## C2/m β-Ga2O3 with 2.78% I-for-O substitution (1.6×10²¹ dopants per cm³), periodic array of neutral dopants, site beside 3 Ga (1 of them tetrahedral), at the undoped r2SCAN lattice, no spin-orbit coupling
r2SCAN results
remark: not checked against measurements; forms that distort the whole host were lower; the valence band edge is ill-defined
calculated mean energy of the I p level in the gap (above the valence band edge): 0.51 eV
calculated bottom of the I p level in the gap (above the valence band edge): 0.13 eV
calculated top of the I p level in the gap (above the valence band edge): 0.81 eV
occupancy f of the I-p gap level: 100 %
share on I of the I p level in the gap: 37 %